Calculated properties

Calculations on the recoil ejection of S from the surface of (110)-oriented molybdenum with 1.2 × 10¹⁴ sulfur atoms/cm² added to its bare surface (S recoil perpendicular to and away from the surface, outermost site, 4 S–Mo surface bonds, cell area 0.84 nm², 0 K) with r2SCAN+rVV10 on r2SCAN geometries (remark: the same calculation in r2SCAN missed its lab check on differences between elements' cohesive energies) yield an E_removal (neutral S to infinite separation, unrelaxed) of 6.52 eV.
With DFT-r2SCAN, we obtain for the recoil ejection of H from the surface of rearranged form of amorphous HfO2 with F, then modified (added HF: 0.8 per nm²) (kick along the outward normal to the H atom, which has 1 H-O bond to the surface and lies 2.64 Å below the highest atom, 1.19 nm² cell at 0 K) (remark: not checked against measurements; a learned potential made the glass) an E_removal (neutral H to infinite separation, unrelaxed) of 5.47 eV.